SrCa3Ge2 [Pmc21], Ho substituting for Ca (HoCa), 2a site at x = 0, y = 0.33, z = 0.37, growth conditions giving the lowest defect formation energy by r²SCAN with HSE06 band edges -> formation energy with Fermi level at valence band top (charge +1) -0.48 eV, formation energy with Fermi level at valence band top (charge 0) 0.33 eV
GdBi2O4I [P4/mmm], (001) surface, ending in half a plane of I over Bi, from the bulk band edges by HSE06 -> ionization energy 7.15 eV
Na2LiAlF6 [P21/c], (001) surface plane, terminated by 2 F, with LiAl beneath, from the bulk band edges by r2SCAN -> ionization energy 9.09 eV
HfGe2O6 [C2/c], (11-1) surface plane, O-terminated, with Ge beneath by r2SCAN -> filled surface states above valence top 0.68 eV, tensile surface stress averaged over directions 0.0 N/m
Na2NbO2(AsO4) [C2/c], (001) surface plane, terminated by a half-occupied layer of O, with O, NaOAs, Nb, 2 O, O, 2 Na, O, 2 O, Nb, NaOAs, O, 2 O and O beneath, from the bulk band edges by r2SCAN -> ionization energy 7.84 eV
NdGa3(BO3)4 [R32], Be on B's site, site 9e at 0.44 0 0.5 by r²SCAN with HSE06 band edges (remark: further charges may be stable) -> unpaired electrons (charge 0) 1, unpaired electrons (charge -1) 0.00
LaNi2Rh3 [P6/mmm], (10-11) surface plane, terminated by a half-occupied layer of Ni, with Rh beneath by r2SCAN -> work function 4.23 eV
LaY3O6 [Ia-3], (100) surface, ending in half a plane of O over half a plane of Y, Y, 2 O, half a plane of O and 2 O by r2SCAN -> filled surface states above valence top 0.62 eV, empty surface states below conduction bottom 0.53 eV, tensile surface stress averaged over directions -0.1 N/m